Computed values

AlNbCN (P3m1, No. 156), neutral V_Nb center (next to 4 C), cell size N_atoms = 36
functional: r2SCAN
mean outward displacement of first-shell atoms from the defect site: 0.023 Å
largest displacement magnitude among host-lattice atoms: 0.347 Å

Ti4Cu2AlPt3 (Amm2, No. 38)
functional: PBEsol
V/N: 14.4 Å^3/atom

Ag10Zn2AsP (I4/mmm, No. 139)
functional: r2SCAN
volumetric mass density: 8.724 g/cm^3
mean nearest-neighbour distance: 2.677 Å
length of lattice vector a: 6.137 Å
lattice constant c: 13.30 Å
average distance d_avg from P to the 8 nearest atoms: 2.615 Å
average distance d_avg from As to the 8 nearest atoms: 2.694 Å

Ba2Ga3Sn5 (C222, No. 21), Sb_Sn center (site 1 of 4), site fraction 1/15
functional: HSEsol
density of states within about 0.4 eV of the Fermi energy: 0.334 states/eV per atom

ZrNi6Ge6 (P-31m, No. 162), neutral V_Ge center (site 2 of 3), pure-element reservoirs, 39-atom supercell
functional: r2SCAN
E_form: 1.51 eV

zirconium disulfide, N_S center in a sheet, site fraction 1/24
functional: r2SCAN
remark: doubtful
work function: 7.08 eV

Sb2SeTe2, isolated sheet
functional: HSE06
E_vac − E_CBM: 4.55 eV

AlN (P42/mnm)
functional: r2SCAN
B0: 200 GPa
lab value: AlN (wurtzite, P63mc): bulk modulus = 220 GPa

NiAu2CuSn2 (Immm, No. 71), (100)-oriented surface, 7.9 Å slab
functional: r2SCAN
mean nearest-neighbour distance: 2.595 Å
slab thickness between the outermost nuclei: 6.100 Å
minimum distance between any two atoms: 2.527 Å

Sn3Ge3Si (Cm, No. 8), In_Sn center (site 5 of 6), site fraction 1/18
functional: PBEsol
substitution energy E_sub: 0.13 eV

Fe7Co (I4/mmm, No. 139), (100)-oriented surface, 7.9 Å slab
functional: PBEsol
magnetic moment per atom: 2.41 μB/atom

Ca5AuZn4 (P4/mmm), neutral Ca vacancy (site 2 of 3), 40-atom cell, from the pure elements
functional: r2SCAN+SOC
remark: doubtful: it includes the strain energy of another functional's geometry
E_form: 1.60 eV

Hf5Si3 (P63/mcm, No. 193), W_Si center, site fraction 1/12
functional: PET-MAD-S 1.6 (machine-learned potential)
substitution energy E_sub: 3.04 eV

Sc3ZnN (R-3c, No. 167)
functional: PET-OMAD-S+D3(BJ) (machine-learned potential)
formation energy: -1.14 eV/atom

CuSbF6 (R-3), neutral Sb-on-Cu antisite, 32-atom cell
functional: PBEsol
remark: doubtful: it relaxed to a cell whose proportions differ from the given one's by over 8%
density of states within about 0.4 eV of the Fermi energy: 0.263 states/eV per atom
total spin moment per cell: 0.003 μB
max. atomic spin moment ms: 0.000 μB

TaRh2Ni (I4/mmm, No. 139), (100)-oriented surface, 7.7 Å slab
functional: AM05
density of states within about 0.2 eV of the Fermi energy: 0.892 states/eV per atom